With r2SCAN, we obtain for Sr3B6O11(OH)2 in P-1, #2 a mean Bader basin volume V_Bader of Sr of 16.8 Å^3, a mean Bader basin volume V_Bader of H of 1.7 Å^3, a mean Bader basin volume V_Bader of B of 1.3 Å^3 and a mean Bader basin volume V_Bader of O of 14.5 Å^3.